Calculated properties

formula, system, method, remark, ¹⁷O NMR quadrupolar coupling parameter C_Q [MHz]
a-InGaZnO4 (cooling rate 270 K/ps), "O atom (bonded to 1 In, 1 Ga and 1 Zn; 2.71 Å from the defect) at interstitial H (charge +1; as a hydroxyl; nearest metals Ga at 2.4 Å, In at 2.6 Å, In at 2.8 Å, Zn at 2.9 Å and Ga at 3.1 Å)", LAK on r2SCAN geometries, such values missed their lab check; a learned potential made the glass, 5.57